First-principles data

- rock-salt sodium bromide (space group Fm-3m), under an applied pressure of 6 GPa: DFT (PBE) lattice constant a 5.660 angstrom, crystal density 3.770 g/cm³, average nearest-neighbor distance ⟨d_NN⟩ 2.830 angstrom, minimum distance from Br to its nearest neighbors 2.830 angstrom, first-shell Br bond distance (max.) 2.830 angstrom, relative volume change -17.80 % [measured: NaBr (rock salt, Fm-3m) at ambient pressure: a = 5.973 Å, density = 3.203 g/cm³ (298 K, X-ray density)]
- CaF2 (space group Fm-3m): GW (G₀W₀@PBE) calculated band gap 10.60 eV [measured: band gap = 12.1 eV]
- Co2FeMn (space group P2/m), +2.4% equibiaxial strain in (010): DFT (PBEsol) V/N 11.3 Å³/atom
- Pt2Gd2Ge (space group Fdd2): PBE+U lattice constant a 9.810 angstrom, b 15.69 angstrom, unit-cell edge length c 5.568 angstrom